Formula	Space group	Functional	Calculated minimum direct band gap [eV]
SrMg2Si2O7	Imm2, no. 44	HSE06 hybrid DFT	6.184